At the DFT (r2SCAN) level, K2CdSnS3Se in Cm (remark: without LO-TO splitting) shows a highest-frequency Γ mode without LO–TO splitting of 344 cm-1.
At the MACE-MPA-0 (machine-learned potential) level, Cd2Mg5O7 in R3m shows a bulk modulus B of 96 GPa.
At the hybrid DFT (HSE06) level, Co7Au in Fm-3m shows a density of electronic states g(E) within roughly 0.2 eV on either side of the Fermi level of 0.270 states/eV per atom, a spin polarization P close to the Fermi level of -16.81 % and a largest on-site spin moment of 2.150 Bohr magnetons.
According to DFT-PBEsol, Rb2AsOF5 in I4mm has a low-frequency dielectric constant of 6.
At the SevenNet-0 (machine-learned potential) level, SrCo2Pb2 in I4/mmm (using the SrCo2Sn2 cell parameters) (remark: doubtful: it relaxed to a cell whose proportions differ from the given one's by over 8%) shows a lowest optical-branch frequency at the BZ center (negative for an imaginary mode) of -63.95 cm-1.
According to MACE-MPA-0 (machine-learned potential), CaMgFe4O6 in C2/m (remark: doubtful: the cell and its end members may not have kept one structure) has a ΔH_mix relative to MgFe2O3 (Immm) and CaFe2O3 (Immm) of -0.286 meV/atom.
According to DFT (r2SCAN), Ga2AlAs3 in I-4m2 (-1% (001) biaxial strain) has a lowest optical-branch frequency at the BZ center (negative for an imaginary mode) of 75.39 cm-1, an average lattice thermal conductivity at room temperature of 37.92 W/(m·K), an in-plane (⊥ c) lattice thermal conductivity at room temperature of 40.87 W/(m·K) and a directionally averaged lattice thermal conductivity at room temperature without isotope scattering of 38.58 W/(m·K).
At the SevenNet-l3i5 (machine-learned potential) level, YPtInAl4 in P4/mmm shows a shear modulus (VRH average) of 30.76 GPa, a Hill-averaged Young's modulus of 83.14 GPa, a second-order elastic constant C11 of 149.1 GPa, a second-order elastic constant C12 of 61.87 GPa, a second-order elastic constant C13 of 70.08 GPa and a second-order elastic constant C33 of 135.9 GPa.
According to PET-OMAD-S+D3(BJ) (machine-learned potential), NaY2AgSe4 in P2/m has a lowest optical-branch frequency at the BZ center (negative for an imaginary mode) of 11.55 cm-1.
At the LAK level, ScNb2Zn6 in P6/mmm shows a density of electronic states g(E) within roughly 0.2 eV on either side of the Fermi level of 0.555 states/eV per atom.
At the rVV10 level, GePTe3 in R-3 shows a formation energy per atom of 0.1 eV/atom.
According to DFT (r2SCAN), CoNiSi2 in Pmc21 has a mean atomic volume of 12 Å³/atom.
At the DFT (r2SCAN) level, Nb3Ru in Pm-3n shows a mean atomic volume of 17 Å³/atom.
According to DFT (r2SCAN), Ga3AlAs2Sb2 in Pmm2 has a calculated lowest direct bandgap of 0.496 eV.
At the MACE-MPA-0 (machine-learned potential) level, Pb4Zr3O10 in I4/mmm shows a formation energy per atom of -2.4 eV/atom.
According to PET-MAD-S 1.6 (machine-learned potential), wurtzite-kesterite silver zinc tin sulfide (remark: without LO-TO splitting) has a highest-frequency Γ mode without LO–TO splitting of 336 cm-1.
At the vdW-DF-cx level, Zr2SiAsTe2 in P-4m2 (using the Zr2GeAsTe2 cell parameters) shows a density of electronic states g(E) within roughly 0.2 eV on either side of the Fermi level of 0.294 states/eV per atom.
According to non-SCC DFTB (tight binding), orthorhombic tridymite (silica) in C2221 (under uniaxial strain of -3% in the [001] direction) has a ΔE vs. the undeformed cell of 1.733 meV/atom and a σ (uniaxial, tension positive) of -1.494 GPa.
At the DFT (r2SCAN) level, TiMo2CN2 in I4mm shows a formation energy per atom of -0.7 eV/atom.
At the DFT (r2SCAN) level, Cs2N3Br in P4/mbm shows a calculated lowest direct bandgap of 4.538 eV.
According to r2SCAN+rVV10, CoPdGe4 in R-3m (-1% biaxial strain in the (0001) plane) has a mean atomic volume of 16 Å³/atom.
According to DFT-PBEsol, YAlSbAsO8 in I-4m2 has a lowest optical-branch frequency at the BZ center (negative for an imaginary mode) of -211.2 cm-1, a ⟨ε_∞⟩ of 4.191, a zero-frequency electronic refractive index (directional average) of 2.047 and a birefringence Δn (n_e − n_o) of 0.190.
At the TPSS level, Ta3CN2 in Cm shows a density of electronic states g(E) within roughly 0.2 eV on either side of the Fermi level of 0.464 states/eV per atom.
At the DFT (r2SCAN) level, Ti2Mo2Pt in I4/mmm shows a phonon contribution to the basal-plane electrical resistivity at room temperature of 17.91 μΩ cm, a c-axis ρ_e-ph at room temperature of 31.77 μΩ cm, a λ_ep of 0.414 and an electron mean free path λ (300 K) of 7.924 nm.